Computed values

We ran r2SCAN on N_O in a-InGaZnO4 (at an O site originally bonded to Ga at 1.86 Å, Zn at 1.97 Å, In at 2.21 Å) (remark: a learned potential made the glass; not checked against measurements, and a related check on crystals missed; a single hole may be bound too weakly; one site in one model) and found that its effective correlation energy U is -0.31 eV.

When a C dangling bond (backed by three Si, a C adatom over a second-layer C) near the interface of SiO2 on the polar faces of 4H-SiC (model 2) (0.4 Å into the amorphous SiO2 from interface 1, the Si face, (0001), of 4H-SiC against SiO2) is calculated with TASK (remark: one site in one model; the same calculation in HSE06 missed its lab check), the effective correlation energy U (charge 0) is 0.87 eV.